BeHCl (P21/c)
functional: r2SCAN+rVV10
calculated density: 1.73 g/cm³
E_compound − E_competing phases: 22 meV per atom
crystal binding energy relative to isolated atoms: 3.39 eV/atom

HgVO3 (P-1)
functional: r2SCAN+rVV10
calculated density: 7.09 g/cm³
E_compound − E_competing phases: -22 meV per atom
crystal binding energy relative to isolated atoms: 4.76 eV/atom